Simulation summary

amorphous In-Ga-Zn oxide (In:Ga:Zn = 1:2:1), O atom (bonded to 2 Ga and 1 Zn; 3.88 Å from the defect) at an O vacancy holding one H (charge -1; as H on metal; the missing O was bonded to 2 In, 1 Ga and 1 Zn; nearest metals Zn at 1.9 Å, In at 2.3 Å, In at 2.3 Å, Ga at 2.5 Å and In at 3.4 Å) by DFT-r2SCAN (remark: not checked against measurements; a learned potential made the glass; it may ionize in a larger cell; metals trap two of the electrons, and in HSE06 such forms are almost never as stable as charge +1; without the cell's charged background, about 0.2 eV higher per unit of positive charge; with the core hole its sign may differ) => initial-state oxygen 1s core-electron binding energy minus its mean value in the film without defects -0.36 eV, change in the atom's initial-state O 1s binding energy on introducing the defect -0.20 eV
amorphous In-Ga-Zn oxide (In:Ga:Zn = 3:1:2), O atom (bonded to 3 In and 1 Zn; 2.38 Å from the defect) at an O vacancy (charge +2; the missing O was bonded to 2 In, 1 Ga and 1 Zn; nearest metals In at 1.9 Å, Ga at 2.0 Å, In at 2.6 Å, In at 2.9 Å and Zn at 3.2 Å) by DFT-r2SCAN (remark: not checked against measurements; a learned potential made the glass; includes a lasting rearrangement of the glass; without the cell's charged background, about 0.2 eV higher per unit of positive charge; with the core hole its sign may differ) => initial-state oxygen 1s core-electron binding energy minus its mean value in the film without defects 0.43 eV, change in the atom's initial-state O 1s binding energy on introducing the defect 0.47 eV
a-InGaZnO (In:Ga:Zn = 2:1:3), O atom (bonded to 2 In and 2 Zn; 3.74 Å from the defect) at an O vacancy with one H 2.2 Å away (charge -1; as H on metal; the missing O was bonded to 1 Ga and 2 Zn; the metals nearest to the vacant site are In at 1.6 Å, In at 1.8 Å, Ga at 2.5 Å, Zn at 2.6 Å and Zn at 3.2 Å) by DFT-r2SCAN (remark: not checked against measurements; a learned potential made the glass; the structure isn't a minimum in HSE06; metals trap two of the electrons, and in HSE06 such forms are almost never as stable as charge +1; includes a lasting rearrangement of the glass; without the cell's charged background, about 0.2 eV higher per unit of positive charge; with the core hole its sign may differ) => initial-state oxygen 1s core-electron binding energy minus its mean value in the film without defects -0.25 eV, change in the atom's initial-state O 1s binding energy on introducing the defect -0.09 eV
a-InGaZnO (In:Ga:Zn = 2:1:2), O atom (bonded to 2 In, 1 Ga and 1 Zn; 3.35 Å from the defect) at an O vacancy holding two H (charge +2; as one H on metal and a hydroxyl; the missing O was bonded to 3 In and 1 Zn; nearest metals Zn at 1.9 Å, In at 2.1 Å, In at 2.2 Å, Ga at 3.7 Å and In at 3.8 Å) by DFT-r2SCAN (remark: not checked against measurements; a learned potential made the glass; without the cell's charged background, about 0.2 eV higher per unit of positive charge; with the core hole its sign may differ) => initial-state oxygen 1s core-electron binding energy minus its mean value in the film without defects -0.38 eV, change in the atom's initial-state O 1s binding energy on introducing the defect -0.02 eV
a-InGaO (In:Ga = 2:1), O atom (bonded to 1 In and 2 Ga; 3.68 Å from the defect) at interstitial H (charge -1; as a hydroxyl; nearest metals In at 2.8 Å, In at 2.8 Å, In at 3.0 Å, In at 3.0 Å and In at 3.2 Å) by DFT-r2SCAN (remark: not checked against measurements; a learned potential made the glass; metals trap two of the electrons, and in HSE06 such forms are almost never as stable as charge +1; includes a lasting rearrangement of the glass; without the cell's charged background, about 0.2 eV higher per unit of positive charge; with the core hole its sign may differ) => initial-state oxygen 1s core-electron binding energy minus its mean value in the film without defects 0.56 eV, change in the atom's initial-state O 1s binding energy on introducing the defect 0.13 eV
a-InZnO (In:Zn = 1:2), O atom (neighbours Zn at 1.89 Å (which has 5 O), Zn at 1.98 Å (2 O), Zn at 2.01 Å (5 O), In at 2.16 Å (6 O); 3.8 Å from the defect) at an O vacancy holding one H (charge -1; as H on metal; the missing O was bonded to 5 Zn; nearest metals Zn at 1.8 Å, Zn at 1.9 Å, Zn at 2.1 Å, Zn at 2.2 Å and Zn at 2.3 Å) by DFT-r2SCAN (remark: not checked against measurements; a learned potential made the glass; it may ionize in a larger cell; metals trap two of the electrons, and in HSE06 such forms are almost never as stable as charge +1; without the cell's charged background, about 0.2 eV higher per unit of positive charge; with the core hole its sign may differ) => initial-state oxygen 1s core-electron binding energy minus its mean value in the film without defects -0.34 eV, change in the atom's initial-state O 1s binding energy on introducing the defect -0.26 eV
a-InGaO (In:Ga = 1:2), O atom (bonded to 1 In and 2 Ga; 2.86 Å from the defect) at interstitial H (charge -1; as a hydroxyl; nearest metals Ga at 2.4 Å, Ga at 2.5 Å, Ga at 2.8 Å, In at 2.9 Å and In at 3.2 Å) by DFT-r2SCAN (remark: not checked against measurements; a learned potential made the glass; metals trap two of the electrons, and in HSE06 such forms are almost never as stable as charge +1; includes a lasting rearrangement of the glass; without the cell's charged background, about 0.2 eV higher per unit of positive charge; with the core hole its sign may differ) => initial-state oxygen 1s core-electron binding energy minus its mean value in the film without defects -0.18 eV, change in the atom's initial-state O 1s binding energy on introducing the defect -0.02 eV
a-GaZnO (Ga:Zn = 1:2), O atom (bonded to 4 Zn; 2.80 Å from the defect) at an O vacancy holding one H (charge +1; as H on metal; the missing O was bonded to 1 Ga and 3 Zn; nearest metals Ga at 1.9 Å, Zn at 2.0 Å, Zn at 2.5 Å, Zn at 2.6 Å and Zn at 3.5 Å) by DFT-r2SCAN (remark: not checked against measurements; a learned potential made the glass; without the cell's charged background, about 0.2 eV higher per unit of positive charge; with the core hole its sign may differ) => initial-state oxygen 1s core-electron binding energy minus its mean value in the film without defects 0.01 eV, change in the atom's initial-state O 1s binding energy on introducing the defect 0.07 eV
a-InZnO (In:Zn = 1:3), O atom (bonded to 3 In; 2.67 Å from the defect) at an O vacancy with one H 2.4 Å away (charge -1; as H on metal; the missing O was bonded to 1 In and 3 Zn; the metals nearest to the vacant site are In at 1.7 Å, Zn at 1.8 Å, Zn at 2.0 Å, Zn at 2.3 Å and In at 3.3 Å) by DFT-r2SCAN (remark: not checked against measurements; a learned potential made the glass; it may ionize in a larger cell; metals trap two of the electrons, and in HSE06 such forms are almost never as stable as charge +1; without the cell's charged background, about 0.2 eV higher per unit of positive charge; with the core hole its sign may differ) => initial-state oxygen 1s core-electron binding energy minus its mean value in the film without defects -1.02 eV, change in the atom's initial-state O 1s binding energy on introducing the defect -0.22 eV
reduced-density amorphous InGaZnO4 (ρ = 5.24 g cm⁻³), O atom (bonded to 2 Ga and 1 Zn; 3.86 Å from the defect) at an O vacancy (charge 0; the missing O was bonded to 2 Ga and 1 Zn; nearest metals Ga at 1.3 Å, Ga at 1.5 Å, Zn at 3.1 Å, Ga at 3.9 Å and In at 3.9 Å) by DFT-r2SCAN (remark: not checked against measurements; a learned potential made the glass; with the core hole its sign may differ) => initial-state oxygen 1s core-electron binding energy minus its mean value in the film without defects 0.17 eV, change in the atom's initial-state O 1s binding energy on introducing the defect 0.01 eV
a-InGaO (In:Ga = 1:5), O atom (bonded to 4 Ga; 2.93 Å from the defect) at interstitial H (charge -1; as H on metal; nearest metals Ga at 1.5 Å, In at 2.2 Å, Ga at 2.7 Å, Ga at 3.1 Å and Ga at 3.2 Å) by DFT-r2SCAN (remark: not checked against measurements; a learned potential made the glass; usually not the lowest form at this charge; without the cell's charged background, about 0.2 eV higher per unit of positive charge; with the core hole its sign may differ) => initial-state oxygen 1s core-electron binding energy minus its mean value in the film without defects 0.54 eV, change in the atom's initial-state O 1s binding energy on introducing the defect 0.12 eV
a-GaZnO (Ga:Zn = 5:1), O atom (neighbours Ga at 1.87 Å (which has 4 O), Ga at 1.88 Å (4 O), Zn at 1.93 Å (4 O); 2.53 Å from the defect) at an O vacancy (charge 0; the missing O was bonded to 2 Ga and 1 Zn; nearest metals Ga at 1.6 Å, Ga at 1.6 Å, Zn at 2.3 Å, Ga at 2.9 Å and Ga at 3.2 Å) by DFT-r2SCAN (remark: not checked against measurements; a learned potential made the glass; with the core hole its sign may differ) => initial-state oxygen 1s core-electron binding energy minus its mean value in the film without defects 0.34 eV, change in the atom's initial-state O 1s binding energy on introducing the defect 0.40 eV
In2O3 with an amorphous structure, O atom (bonded to 3 In; 3.13 Å from the defect) at an O vacancy holding one H (charge -1; as H on metal; the missing O was bonded to 3 In; nearest metals In at 1.7 Å, In at 1.9 Å, In at 2.2 Å, In at 3.3 Å and In at 3.7 Å) by DFT-r2SCAN (remark: not checked against measurements; a learned potential made the glass; the structure isn't a minimum in HSE06; it may ionize in a larger cell; metals trap two of the electrons, and in HSE06 such forms are almost never as stable as charge +1; without the cell's charged background, about 0.2 eV higher per unit of positive charge; with the core hole its sign may differ) => initial-state oxygen 1s core-electron binding energy minus its mean value in the film without defects 0.01 eV, change in the atom's initial-state O 1s binding energy on introducing the defect 0.07 eV
a-InGaZnO (In:Ga:Zn = 1:3:2), O atom (bonded to 1 In, 1 Ga and 1 Zn; 2.35 Å from the defect) at interstitial H (charge +1; as a hydroxyl; nearest metals Ga at 2.5 Å, Ga at 2.5 Å, Ga at 3.3 Å, Zn at 3.4 Å and Ga at 3.5 Å) by DFT-r2SCAN (remark: not checked against measurements; a learned potential made the glass; without the cell's charged background, about 0.2 eV higher per unit of positive charge; with the core hole its sign may differ) => initial-state oxygen 1s core-electron binding energy minus its mean value in the film without defects 0.23 eV, change in the atom's initial-state O 1s binding energy on introducing the defect 0.22 eV
a-InGaZnO (In:Ga:Zn = 5:1:6), O atom (bonded to 2 In and 2 Zn; 3.40 Å from the defect) at interstitial H (charge -1; as a hydroxyl; nearest metals Zn at 2.3 Å, In at 2.5 Å, Ga at 2.8 Å, In at 3.0 Å and Zn at 3.2 Å) by DFT-r2SCAN (remark: not checked against measurements; a learned potential made the glass; it may ionize in a larger cell; metals trap two of the electrons, and in HSE06 such forms are almost never as stable as charge +1; includes a lasting rearrangement of the glass; without the cell's charged background, about 0.2 eV higher per unit of positive charge; with the core hole its sign may differ) => initial-state oxygen 1s core-electron binding energy minus its mean value in the film without defects 0.39 eV, change in the atom's initial-state O 1s binding energy on introducing the defect 0.12 eV
a-InGaZnO (In:Ga:Zn = 3:2:1), O atom (bonded to 2 In and 2 Ga; 3.49 Å from the defect) at an O vacancy with one H 2.0 Å away (charge -1; as H on metal; the missing O was bonded to 3 In and 1 Ga; the metals nearest to the vacant site are Ga at 1.8 Å, In at 1.8 Å, In at 2.2 Å, In at 2.4 Å and Ga at 3.8 Å) by DFT-r2SCAN (remark: not checked against measurements; a learned potential made the glass; it may ionize in a larger cell; metals trap two of the electrons, and in HSE06 such forms are almost never as stable as charge +1; without the cell's charged background, about 0.2 eV higher per unit of positive charge; with the core hole its sign may differ) => initial-state oxygen 1s core-electron binding energy minus its mean value in the film without defects 0.32 eV, change in the atom's initial-state O 1s binding energy on introducing the defect -0.05 eV
amorphous In-Ga-Zn oxide (In:Ga:Zn = 1:3:6), O atom (bonded to 1 In and 3 Zn; 3.37 Å from the defect) at an O vacancy holding one H (charge -1; as H on metal; the missing O was bonded to 1 Ga and 3 Zn; nearest metals Zn at 1.5 Å, Ga at 1.7 Å, Zn at 2.0 Å, Zn at 2.3 Å and Ga at 3.5 Å) by DFT-r2SCAN (remark: not checked against measurements; a learned potential made the glass; metals trap two of the electrons, and in HSE06 such forms are almost never as stable as charge +1; without the cell's charged background, about 0.2 eV higher per unit of positive charge; with the core hole its sign may differ) => initial-state oxygen 1s core-electron binding energy minus its mean value in the film without defects -0.20 eV, change in the atom's initial-state O 1s binding energy on introducing the defect -0.18 eV
amorphous In-Ga-Zn oxide (In:Ga:Zn = 1:4:1), O atom (bonded to 1 In and 2 Ga; to 3 Ga without the defect; 2.86 Å from the defect) at an O vacancy (charge +2; the missing O was bonded to 1 In and 2 Ga; nearest metals In at 1.8 Å, Ga at 2.2 Å, Ga at 2.5 Å, In at 3.2 Å and Ga at 3.5 Å) by DFT-r2SCAN (remark: not checked against measurements; a learned potential made the glass; includes a lasting rearrangement of the glass; without the cell's charged background, about 0.2 eV higher per unit of positive charge; with the core hole its sign may differ) => initial-state oxygen 1s core-electron binding energy minus its mean value in the film without defects -0.06 eV, change in the atom's initial-state O 1s binding energy on introducing the defect 0.45 eV
a-InZnO (In:Zn = 2:1), O atom (bonded to 2 In and 1 Zn; 2.39 Å from the defect) at an O vacancy (charge 0; the missing O was bonded to 3 In and 1 Zn; nearest metals Zn at 1.8 Å, In at 1.8 Å, In at 2.5 Å, In at 2.7 Å and Zn at 3.8 Å) by DFT-r2SCAN (remark: not checked against measurements; a learned potential made the glass; with the core hole its sign may differ) => initial-state oxygen 1s core-electron binding energy minus its mean value in the film without defects 0.06 eV, change in the atom's initial-state O 1s binding energy on introducing the defect 0.20 eV
a-InGaZnO (In:Ga:Zn = 2:3:1), O atom (bonded to 3 In and 1 Zn; 2.74 Å from the defect) at an O vacancy (charge +2; the missing O was bonded to 3 In and 1 Ga; nearest metals In at 2.4 Å, In at 2.4 Å, In at 2.5 Å, Ga at 2.6 Å and Ga at 2.6 Å) by DFT-r2SCAN (remark: not checked against measurements; a learned potential made the glass; includes a lasting rearrangement of the glass; without the cell's charged background, about 0.2 eV higher per unit of positive charge; with the core hole its sign may differ) => initial-state oxygen 1s core-electron binding energy minus its mean value in the film without defects 0.71 eV, change in the atom's initial-state O 1s binding energy on introducing the defect 0.50 eV
a-InGaO (In:Ga = 1:1), O atom (neighbours Ga at 1.85 Å (which has 5 O), Ga at 1.90 Å (6 O), Ga at 1.95 Å (5 O); 3.39 Å from the defect) at an O vacancy holding one H (charge +1; as H on metal; the missing O was bonded to 1 In and 2 Ga; nearest metals Ga at 1.9 Å, In at 2.3 Å, Ga at 2.8 Å, In at 3.5 Å and In at 3.6 Å) by DFT-r2SCAN (remark: not checked against measurements; a learned potential made the glass; without the cell's charged background, about 0.2 eV higher per unit of positive charge; with the core hole its sign may differ) => initial-state oxygen 1s core-electron binding energy minus its mean value in the film without defects -0.71 eV, change in the atom's initial-state O 1s binding energy on introducing the defect -0.22 eV
amorphous Ga2O3, O atom (bonded to 3 Ga; 2.89 Å from the defect) at an O vacancy (charge +2; the missing O was bonded to 3 Ga; nearest metals Ga at 2.1 Å, Ga at 2.1 Å, Ga at 2.2 Å, Ga at 3.1 Å and Ga at 3.1 Å) by DFT-r2SCAN (remark: not checked against measurements; a learned potential made the glass; without the cell's charged background, about 0.2 eV higher per unit of positive charge; with the core hole its sign may differ) => initial-state oxygen 1s core-electron binding energy minus its mean value in the film without defects 0.17 eV, change in the atom's initial-state O 1s binding energy on introducing the defect 0.47 eV
a-InGaZnO (In:Ga:Zn = 4:1:1), O atom (bonded to 1 In and 2 Ga; to 2 In and 2 Ga without the defect; 3.42 Å from the defect) at interstitial H (charge -1; as a hydroxyl; nearest metals Zn at 2.4 Å, In at 2.6 Å, In at 2.7 Å, In at 3.0 Å and In at 3.3 Å) by DFT-r2SCAN (remark: not checked against measurements; a learned potential made the glass; metals trap two of the electrons, and in HSE06 such forms are almost never as stable as charge +1; includes a lasting rearrangement of the glass; without the cell's charged background, about 0.2 eV higher per unit of positive charge; with the core hole its sign may differ) => initial-state oxygen 1s core-electron binding energy minus its mean value in the film without defects 0.26 eV, change in the atom's initial-state O 1s binding energy on introducing the defect -0.17 eV
a-InGaZnO (In:Ga:Zn = 1:1:4), O atom (bonded to 1 In and 2 Zn; to 1 In and 3 Zn without the defect; 3.02 Å from the defect) at interstitial H (charge +1; as a hydroxyl; nearest metals Zn at 2.4 Å, Zn at 2.4 Å, Zn at 2.5 Å, Zn at 2.7 Å and In at 2.7 Å) by DFT-r2SCAN (remark: not checked against measurements; a learned potential made the glass; without the cell's charged background, about 0.2 eV higher per unit of positive charge; with the core hole its sign may differ) => initial-state oxygen 1s core-electron binding energy minus its mean value in the film without defects -0.32 eV, change in the atom's initial-state O 1s binding energy on introducing the defect 0.29 eV